Calculated properties

the transition state of the gas-phase protolysis PtF6 + CH3CH2OH → Pt(CH3CH2O)F5 + HF, triplet path, step 1 of 2
functional: ωB97X-D3(BJ)
Pt-F distance (bond that the reaction breaks): 2.13 Å
Pt-F Mayer bond order (bond that the reaction breaks): 0.31
H-O distance (bond that the reaction breaks): 3.34 Å
H-O Mayer bond order (bond that the reaction breaks): 0.00
Pt-O distance (bond that the reaction forms): 3.65 Å
Pt-O Mayer bond order (bond that the reaction forms): 0.03

gaseous CHBr, name: bromomethylene
functional: G0W0@ωB97X-D3(BJ)//ωB97X-D3(BJ)
remark: a ground state's spin is unsure
binding energy of occupied level 1 (counted from the highest, with levels of like energy grouped): 9.6 eV
binding energy of occupied level 2 (counted from the highest, with levels of like energy grouped): 12.4 eV
binding energy of occupied level 3 (counted from the highest, with levels of like energy grouped): 12.5 eV
binding energy of occupied level 4 (counted from the highest, with levels of like energy grouped): 14.9 eV

clean hexagonal La₂O₃(0001), surface O atom (bonded to 4 La; 0.8 Å below the adsorbate-free surface's top heavy atom) beside reacted XeF2 (split into Xe (on La) and 2 × F (on La)), coverage 0.83 × 10¹⁴ cm⁻²
functional: r2SCAN on r2SCAN+rVV10 geometries
remark: other products may be lower
Bader charge of O (ground state): -1.36 e

hafnon (hafnium silicate), La_Hf–Hᵢ, charge +2, spin 1, about C1 symmetry, nucleus: Hf with 8 O at 2.03 to 2.30 Å, 2.09 Å from the atom with the most spin
functional: DD-PBE0 on HSE06 geometries
remark: the defect's images may have set the spin's place
net spin on the atom (in its Voronoi cell): -0.013 electrons

clean Si(001)-(2×1), reaction SiH2Cl2(g) → SiHCl2* + H* (dissociative adsorption) at neighbouring atoms of two dimers in one row (bare Si and bare Si), 2.36 nm² surface cell
functional: transition-state theory on rev-vdW-DF2//r2SCAN+rVV10
remark: r2SCAN+rVV10 missed its lab check on barriers; the path was followed in a higher electronic state
log10 of the rate constant of crossing the barrier in s⁻¹ (from the adsorbed state, 800 °C): 10.3
log10 of the rate constant of crossing the barrier in s⁻¹ (from the adsorbed state, 1000 °C): 10.6

abstraction reaction WF₆ + GeH₃ → WF₅ + GeH₃F in the gas phase
functional: transition-state theory with Eckart tunneling on r2SCAN-D4//ωB97X-D3(BJ)
remark: not checked against measurements; strong spin-orbit coupling is left out
log10 of the rate constant in cm³ molecule⁻¹ s⁻¹ (100 °C, high-pressure limit): -11.3
log10 of the rate constant in cm³ molecule⁻¹ s⁻¹ (200 °C, high-pressure limit): -11.4
log10 of the rate constant in cm³ molecule⁻¹ s⁻¹ (300 °C, high-pressure limit): -11.4
log10 of the rate constant in cm³ molecule⁻¹ s⁻¹ (400 °C, high-pressure limit): -11.4

aluminum nitride, point defect Os_Al, charge +3, spin 1, about C3v symmetry, nucleus: N with 1 Os at 1.86 Å and 3 Al at 2.00 to 2.03 Å, 1.86 Å from the atom with the most spin, mean of 3 alike
functional: HSE06
net p spin on the atom (in its PAW sphere): 0.084 electrons

single V adatom on the Ni(111) surface
functional: RPBE
remark: the same calculation in r2SCAN+rVV10 missed its lab check on metal adatoms; functionals disagree on its spin
adsorption energy from the free atom (negative if bound): -3.605 eV

SiH₂I₂/Cl-covered δ-Ni₂Si(100) (b < a < c, Ni-terminated, 5.7 Cl/nm²), surface cell area 1.05 nm²
functional: rev-vdW-DF2
remark: this method missed its lab check on clean surfaces; an adsorbed state may be short-lived; it may split as it lands; an adsorbate has partly split
change in adsorption energy from the clean surface (positive if weaker): 1.19 eV

an extra Ga atom in silicon-rich hydrogenated amorphous silicon nitride (SiN:H) with 13% H, charge +1, mean over cells
functional: HSE06 on r2SCAN geometries
remark: not checked against measurements; the glass is a bond-switching model
barrier to migrate 10 Å from its lowest site: 1.88 eV

wurtzite AlN with Li on 12.5% of the cation sites and Si on 25% of the cation sites, stress-free, one quasi-random Al30Si12Li6N48 cell, uniform polarization reversal through the layered hexagonal structure
functional: PBEsol
remark: not checked against measurements
switching barrier: 189.0 meV per formula unit
energy of the reversed state relative to the start, with the dopants left in place: -0.2 meV per formula unit
spontaneous polarization (half the charge switched along c): 138.5 μC/cm²

Ta4N5 [I4/m], interstitial Sb
functional: r²SCAN
remark: not checked against measurements; a lower, disordered structure isn't counted; a lower resting form isn't counted; it pushes an atom of Ta off its site
solution energy (against bulk Sb): 7.44 eV